Formula & Space group & System & Method & Remark & Result \\
\hline
MnPtSe4 & C2/m & Cr substituting for Mn, 1 in 6 & PBEsol+SOC & not the ground state; doubtful: the moment doesn't fit the electron count, so bands are partly filled on this k-mesh & net spin moment of the cell 17.12 μB; largest spin moment on one atom 3.023 μB; largest orbital moment on one atom, in size 0.031 μB \\
cubic double perovskite strontium aluminum tantalate & - & rhodium incorporated on the tantalum sublattice, 1 in 4 & PBEsol & - & net spin moment of the cell 2 μB; largest spin moment on one atom 0.889 μB \\
hexagonal lanthanum sesquioxide & - & bromine incorporated on the oxygen sublattice (4-fold site), 1 in 27 & LDA & doubtful & net spin moment of the cell 0.002 μB; largest spin moment on one atom 0.000 μB \\
Rb2MnSe2 & Ibam & neutral Rb vacancy, 30-atom cell & r2SCAN+rVV10 & not the ground state & net spin moment of the cell 29 μB; largest spin moment on one atom 4.415 μB \\
cubic BaFeO3 & Pm-3m & Ta substituting for Ba, 1 in 8 & r2SCAN-L & doubtful & net spin moment of the cell 28.26 μB \\
tetragonal manganese mononitride & - & nickel incorporated on the manganese sublattice, 1 in 16 & PBEsol & doubtful & net spin moment of the cell 2.796 μB \\
monoclinic PbSrBa$_2$Se$_4$ & P2/m & neutral vacant barium site (site 2 of 2), 32-atom cell & PBEsol & doubtful & net spin moment of the cell 0.277 μB; largest spin moment on one atom 0.037 μB \\
orthorhombic Ba$_5$P$_4$ & Cmce & germanium incorporated on the phosphorus sublattice (next to 1 P), 1 in 16 & PBEsol & doubtful & net spin moment of the cell 0.302 μB; largest spin moment on one atom 0.050 μB \\